First-principles data

compound	space group	case	functional	remark	energy of substitution [eV]
MgRh$_3$In$_2$	P-3m1	$\mathrm{Zn_{In}}$ center, 1 in every 12 substituted	DFT (PBEsol)	-	0.4
BaCdOSe	P63mc	Cu substituting for Cd, 1 in 8	r²SCAN+D4	-	1.8
Pd6CuBi	P4/mmm	Sb substituting for Bi, 1 in 4	DFT (PBEsol)	-	-0.6
GeCu$_2$O$_4$	C2/c	$\mathrm{Ti_{Ge}}$ center, 1 in every 4 substituted	r²SCAN+rVV10	-	-4.2
Nb$_6$CN$_5$	P-6m2	$\mathrm{Bi_{Nb}}$ center (site 1 of 3), 1 in every 24 substituted	PET-OMat-S (machine-learned potential)	-	6.1
Ca2TeF2	I4/mmm	Ag substituting for Ca, 1 in 10	DFT (PBEsol)	-	4.4
Sn2S3Se	-	Bi substituting for Se in a sheet, 1 in 6	PET-OMat-S (machine-learned potential)	-	1.7
beta-As2Te3	R-3m	Pb substituting for As, 1 in 14	SCAN	doubtful: it includes the strain energy of another functional's geometry	-0.2
Sr$_2$MgRhO$_6$	R-3	$\mathrm{Cl_{O}}$ center, 1 in every 18 substituted	DFT (PBEsol)	not the ground state; doubtful: the cells may be in different spin or electronic states, so their differences needn't come from the stated change	0.6
Ga2SeTe2	Cm	Sb substituting for Te, 1 in 14	r2SCAN meta-GGA	-	1.3
Sc$_5$AsTe$_5$	C2/m	$\mathrm{Lu_{Sc}}$ center (site 3 of 3), 1 in every 20 substituted	r2SCAN meta-GGA	-	-0.1
magnesium chromate(VI)	C2/m	$\mathrm{N_{O}}$ center (site 3 of 5), 1 in every 32 substituted	HSE06 hybrid DFT	-	4.8